Calculated properties

PBE gives C1 F1 K1 O3 Sr1 (#187) ((0001) biaxial strain, ε = -1%) an energy relative to the unstrained structure of 1.477 meV/atom and a mean biaxial stress (tension positive) of -1.143 GPa.
PET-MAD-S 1.6 (machine-learned potential) predicts that the zinc indium gallium oxide Zn3InGaO6 (#160) (under uniaxial strain of -1.5% in the [0001] direction) has an energy relative to the unstrained structure of 1.518 meV/atom and a σ_uniaxial (tensile > 0) of -2.791 GPa.
MACE-MPA-0 (machine-learned potential) gives the titanium niobium oxide TiNbO4 (#119) (under uniaxial strain of +0.8% in the [110] direction) an energy relative to the unstrained structure of 0.346 meV/atom and a σ_uniaxial (tensile > 0) of 1.107 GPa.
PBE gives ordered CsSn2Cl2.5Br2.5 (#8) (under uniaxial strain of -1.2% in the [100] direction) an energy relative to the unstrained structure of 0.338 meV/atom and a σ_uniaxial (tensile > 0) of -0.146 GPa.